{"compound": "hexagonal TbAuCd", "space_group": "No. 189", "method": "PBE", "density [g/cm³]": 11.20, "states at Fermi level [per eV per atom]": 0.71}
{"compound": "K3NiS3", "space_group": "C2/m", "method": "r²SCAN", "density [g/cm³]": 2.33, "energy above competing phases [meV/atom]": 31, "cohesive energy [eV/atom]": 3.32}
{"compound": "NaBa2OsO6", "space_group": "Fm-3m", "method": "r²SCAN", "density [g/cm³]": 6.84, "energy above competing phases [meV/atom]": -100, "cohesive energy [eV/atom]": 5.24}
{"compound": "trigonal Cu₂B₂S₃", "space_group": "No. 157", "method": "PBE", "density [g/cm³]": 3.85, "energy above competing phases [meV/atom]": 60, "cohesive energy [eV/atom]": 4.36}
{"compound": "YPd2B2", "space_group": "C2/c", "method": "r²SCAN", "density [g/cm³]": 7.53, "cohesive energy [eV/atom]": 5.51, "states at Fermi level [per eV per atom]": 0.38}
{"compound": "tetragonal Li₂BeCO₄", "space_group": "No. 82", "method": "r²SCAN", "density [g/cm³]": 2.75, "energy above competing phases [meV/atom]": 149, "cohesive energy [eV/atom]": 5.36}
{"compound": "trigonal Al₂(BO₃)F₃", "space_group": "No. 150", "method": "r²SCAN", "density [g/cm³]": 3.61, "energy above competing phases [meV/atom]": 18, "cohesive energy [eV/atom]": 6.10}
{"compound": "hexagonal SmCo₃B₂", "space_group": "No. 191", "system": "spin-restricted", "method": "PBE", "density [g/cm³]": 8.67, "states at Fermi level [per eV per atom]": 0.55}
{"compound": "trigonal BaOs₂O₆", "space_group": "No. 162", "method": "r²SCAN", "density [g/cm³]": 7.42, "cohesive energy [eV/atom]": 5.59}
{"compound": "tetragonal LiGe", "space_group": "No. 88", "method": "r²SCAN", "density [g/cm³]": 3.87, "energy above competing phases [meV/atom]": -27, "cohesive energy [eV/atom]": 3.03, "states at Fermi level [per eV per atom]": 0.06, "lab value": "density = 3.75 g/cm³"}
{"compound": "CsBa2Ta3O8S2", "space_group": "P4/mmm", "method": "PBE", "density [g/cm³]": 6.64, "energy above competing phases [meV/atom]": 80, "cohesive energy [eV/atom]": 6.33}
{"compound": "wurtzite silicon carbide", "method": "r²SCAN", "density [g/cm³]": 3.22, "energy above competing phases [meV/atom]": -295, "cohesive energy [eV/atom]": 6.44, "lab value": "density = 3.2 g/cm³ (2H wurtzite, single crystal, X-ray density, X-ray diffraction); SiC (β (cubic), F-43m): cohesive energy = 6.34 eV per atom"}
{"compound": "rhombohedral CuNb₂S₄", "space_group": "No. 160", "method": "r²SCAN", "density [g/cm³]": 4.96, "energy above competing phases [meV/atom]": -5, "cohesive energy [eV/atom]": 5.18, "states at Fermi level [per eV per atom]": 0.35}
{"compound": "cubic SBr₃Cl", "space_group": "No. 217", "method": "r2SCAN+rVV10", "density [g/cm³]": 3.66, "cohesive energy [eV/atom]": 1.82}
{"compound": "cubic IrPS", "space_group": "No. 198", "method": "r²SCAN", "density [g/cm³]": 9.31, "energy above competing phases [meV/atom]": 14, "cohesive energy [eV/atom]": 5.36, "lab value": "IrPS (pyrite type): density = 9.4 g/cm³ (298 K, X-ray density)"}
{"compound": "tetragonal LiB₃", "space_group": "No. 127", "method": "PBE", "density [g/cm³]": 1.76, "energy above competing phases [meV/atom]": -133, "cohesive energy [eV/atom]": 5.33, "states at Fermi level [per eV per atom]": 0.00}
{"compound": "V2O5", "space_group": "Pnma", "method": "r2SCAN+rVV10", "density [g/cm³]": 3.49, "energy above competing phases [meV/atom]": 20, "cohesive energy [eV/atom]": 5.93, "lab value": "V2O5 (Pmmn): density = 3.357 g/cm³, cohesive energy = 5.56 eV per atom"}
{"compound": "CsRbPtP2", "space_group": "Cmcm", "method": "r²SCAN", "density [g/cm³]": 5.08, "energy above competing phases [meV/atom]": 13, "cohesive energy [eV/atom]": 3.43}
{"compound": "orthorhombic Y(BH₄)Br₂", "space_group": "No. 44", "method": "r2SCAN+rVV10", "density [g/cm³]": 3.25, "energy above competing phases [meV/atom]": 14, "cohesive energy [eV/atom]": 3.79}
{"compound": "orthorhombic Sr₂AsF", "space_group": "No. 59", "method": "r²SCAN", "density [g/cm³]": 3.91, "energy above competing phases [meV/atom]": 171, "cohesive energy [eV/atom]": 4.10}
{"compound": "orthorhombic BiFeS₂Cl", "space_group": "No. 62", "method": "r²SCAN", "density [g/cm³]": 5.58, "energy above competing phases [meV/atom]": 38, "cohesive energy [eV/atom]": 3.48}
{"compound": "Ag3BO3", "space_group": "R-3c", "method": "r2SCAN+rVV10", "density [g/cm³]": 6.86, "energy above competing phases [meV/atom]": 6, "cohesive energy [eV/atom]": 4.52}
{"compound": "tetragonal LaAu₂ZnGe", "space_group": "No. 107", "method": "r²SCAN", "density [g/cm³]": 10.79, "energy above competing phases [meV/atom]": 32, "cohesive energy [eV/atom]": 3.87, "states at Fermi level [per eV per atom]": 0.36}
{"compound": "rhombohedral Cs₃W₂Br₉", "space_group": "No. 160", "method": "r²SCAN", "density [g/cm³]": 5.15, "energy above competing phases [meV/atom]": 23, "cohesive energy [eV/atom]": 3.39}